Calculated properties

Calculations on cubic Ge1 S4 Se4 V4 (F-43m, no. 216) with DFT-r2SCAN yield an average volume per atom of 19.5 Å³/atom.

With r²SCAN+rVV10, we obtain for orthorhombic Fr2 In1 Na1 Sb2 (Ibam, no. 72) an average volume per atom of 39.6 Å³/atom.

With DFT-r2SCAN, we obtain for monoclinic Ba1 Ce2 O6 Sr1 (P2<sub>1</sub>/m, no. 11) an average volume per atom of 16.6 Å³/atom.

Calculations on tetragonal Ga2 Ni1 Rh1 (P4/mmm, no. 123) with DFT-r2SCAN yield an average volume per atom of 12.8 Å³/atom.